Calculated properties

- low-density a-InGaZnO4 (ρ = 5.53 g/cm³), In atom (bonded to 5 O at 2.08 to 2.17 Å), defect-free, melt-quenched sample 6: HSE06 on r²SCAN geometries (remark: such values missed their lab check, which had only other elements; a learned potential made the glass; the sign means little, as η is near 1) nuclear quadrupole interaction constant C_Q(¹¹⁵In) 135 MHz
- amorphous mixed oxide of indium, gallium and zinc in the atomic proportions 10:1:1, In atom (bonded to 5 O at 2.09 to 2.30 Å), defect-free, melt-quenched sample 3: DFT (r2SCAN) (remark: such values missed their lab check, which had only other elements; a learned potential made the glass; the sign means little, as η is near 1) nuclear quadrupole interaction constant C_Q(¹¹⁵In) -169 MHz, quadrupole asymmetry parameter η 0.97